amorphous InGaZnO4 (cooled at 3 K/ps), Ga atom (bonded to 4 O; 2.96 Å from the defect) at an O vacancy holding one H (charge -1; as H on metal; the missing O was bonded to 1 Ga and 2 Zn; nearest metals Ga at 1.8 Å, Zn at 2.0 Å, Zn at 2.7 Å, Ga at 3.0 Å and Ga at 3.3 Å) | r²SCAN (remark: not checked against measurements; a learned potential made the glass; metals trap two of the electrons, and in HSE06 such forms are almost never as stable as charge +1; includes a lasting rearrangement of the glass; without the cell's charged background, about 0.2 eV higher per unit of positive charge; with the core hole its sign may differ) | initial-state Ga 1s binding-energy shift (relative to its element's mean in the defect-free film): -0.44 eV | initial-state Ga 1s binding-energy shift (relative to the same atom without the defect): -0.48 eV